Calculated properties

| Formula | Symmetry | Case | Functional | Remark | Result |
|---|---|---|---|---|---|
| Ge₃Te₄ | C2/m | - | PET-OMat-S (machine-learned potential) | - | energy of formation -0.03 eV/atom |
| Ge2STe | Pmc21 | sheet, 1 layer | HSE06 | - | ionization energy 4.62 eV |
| SnNiCu₂O₄ | P2/m | Co-for-Cu substitution (site 2 of 2), 12.5% Co | WC | - | calculated gap between filled and empty levels 0.072 eV |
| ZnRh₃Nb₂(110) | P4/mmm | 4.1 Å film | SevenNet-l3i5 (machine-learned potential) | - | surface energy 1.59 J/m2 |
| NbZrHf₂S₈ | P3m1 | Br-for-S substitution (site 1 of 8), 1 in 32 | LDA | - | density of states within about 0.4 eV of the Fermi level 0.307 states/eV per atom |
| ordered Zr₆IrTe₁.₅Se₀.₅ | P6̄ | - | SOGGA | doubtful: it includes the strain energy of another functional's geometry | energy of mixing from Zr6IrTe2 and Zr6IrSe2 in the P-62m structure 5.267 meV/atom |
| ordered Sr₀.₅Ca₁.₅GeS₄ | C2 | - | GLLB-SC | - | calculated band gap 3.99 eV |
| SnPdRhHf(110) | F4̄3m | 4.6 Å film | HSE06 | doubtful: it includes the strain energy of another functional's geometry | surface energy 1.35 J/m2 |
| V4Ru4Ir5 | I4/m | (100) surface, 9.7 Å film | PBEsol | - | calculated band gap 0.00 eV |
| NbPt6In | P4/mmm | W substituting for Nb, 1 in 4 | PBEsol | - | density of states within about 0.4 eV of the Fermi level 0.509 states/eV per atom |
| NbTaCd₂O₇ | Cm | - | r2SCAN | - | median energy of the optical transitions 8.150 eV; energy of mixing from Cd2Nb2O7 and Cd2Ta2O7 in the C2/m structure -0.159 meV/atom |
| GaZr₄GeC₂ | P6̄m2 | - | r2SCAN | - | lattice constant a 3.341 Å; lattice constant c 13.88 Å |
| RbAsO₂ | Pbcm | neutral As vacancy, 32-atom cell, from the pure elements | r2SCAN | - | defect formation energy 6.29 eV |
| VNbSb₄(010) | Cm | 5.4 Å film | MACE-MPA-0 (machine-learned potential) | - | surface energy 0.95 J/m2 |
| AuTa₄SiC₂ | P6̄m2 | Cu-for-Au substitution, 1 in 4 | vdW-DF-C09 | doubtful: it includes the strain energy of another functional's geometry | substitution energy 0.88 eV |
| SbFeO₂F₂ | C2/c | - | HSE06 | - | calculated widest gap near the Fermi level 2.405 eV; calculated gap between filled and empty levels 2.405 eV; largest spin moment on one atom 4.214 μB |